DFT results

Calculations on a freestanding sheet of monoclinic AsSeCl [P2<sub>1</sub>/m, No. 11] (1 monolayer) with PBEsol+D3(BJ) yield an ionization potential (IP) of 5.8 eV. Calculations on trigonal Ta<sub>6</sub>CoSn<sub>2</sub> [P31m, No. 157] with rev-vdW-DF2 yield a DOS within ~0.4 eV of E<sub>F</sub> of 0.645 states/eV per atom.